BaN2Ti (I-42d) by DFT (PBEsol) -> mean electron mass 1.44 electron masses